Simulation summary

HISS run on Ga3AlN3P (R3m, rhombohedral), N-site As (As_N), on 1 of 12 sublattice sites finished: calculated energy gap between occupied and unoccupied states = 0.873 eV
DFT (r2SCAN) run on RbTl3I4 (Cmmm, orthorhombic), neutral interstitial H atom (H_i), 32 atoms per supercell finished: calculated energy gap between occupied and unoccupied states = 1.148 eV
DFT (r2SCAN) run on ordered HgSe0.125Te0.875 (P-42m, tetragonal), Hg-site Ga (Ga_Hg) (next to 1 Se and 3 Te), x_Ga = 12.5% finished: calculated energy gap between occupied and unoccupied states = 0.000 eV
BLYP run on Nb3Al2C (P4132, cubic), Nb-site In (In_Nb), on 1 of 12 sublattice sites finished: calculated energy gap between occupied and unoccupied states = 0.000 eV
hybrid DFT (HSE06) run on LuH3 (P-3c1), Zr substituting for Lu, 1 in 6 (remark: doubtful: the cell isn't fully relaxed) finished: calculated energy gap between occupied and unoccupied states = 0.000 eV
AM05 run on Sc4CSn2 (I4/mmm, tetragonal), C-site Si (Si_C), on 1 of 5 sublattice sites finished: calculated energy gap between occupied and unoccupied states = 0.000 eV
hybrid DFT (HSE06) run on ordered WS0.25Te1.75 (Pm, monoclinic), neutral vacant W site (Va_W) (site 3 of 4), 24 atoms per supercell finished: calculated energy gap between occupied and unoccupied states = 0.138 eV
r²SCAN+rVV10 run on SnSi4 (C2/c), As substituting for Si (site 2 of 4), 1 in 24 finished: calculated energy gap between occupied and unoccupied states = 0.000 eV
GW (G0W0@r²SCAN) run on MgH4O2I2 (C2/m, monoclinic), I-site S (S_I), on 1 of 6 sublattice sites finished: calculated energy gap between occupied and unoccupied states = 3.231 eV
DFT (r2SCAN) run on MgPd3O6 (Cmmm, orthorhombic), Mg-site Li (Li_Mg), on 1 of 4 sublattice sites finished: calculated energy gap between occupied and unoccupied states = 0.000 eV
optB88-vdW run on rutile tin(IV) oxide (P42/mnm, tetragonal), O-site P (P_O), x_P = 6.25% finished: calculated energy gap between occupied and unoccupied states = 0.021 eV
hybrid DFT (HSE06) run on ordered In0.5Ga0.5F3 (P-31c, trigonal), neutral vacant In site (Va_In), 48 atoms per supercell finished: calculated energy gap between occupied and unoccupied states = 3.357 eV, total magnetization of the cell = 3 μ_B, maximum spin magnetic moment on a single atom = 0.488 μ_B
AM05 run on MgBi2O6 (P42/mnm), Cr substituting for Mg, 1 in 4 (remark: doubtful: the moment doesn't fit the electron count, so bands are partly filled on this k-mesh) finished: calculated energy gap between occupied and unoccupied states = 0.000 eV
DFT (r2SCAN) run on LiFeSiO4 (Pc), neutral O vacancy (site 3 of 4), 28-atom cell (remark: doubtful) finished: calculated energy gap between occupied and unoccupied states = 0.145 eV
rVV10 run on GST-124 (R3m, rhombohedral), Sb-site Pd (Pd_Sb) (site 2 of 2), on 1 of 8 sublattice sites finished: calculated energy gap between occupied and unoccupied states = 0.000 eV
HISS run on delafossite AgInO2 (R-3m), Ir substituting for In, 1 in 7 finished: calculated energy gap between occupied and unoccupied states = 1.944 eV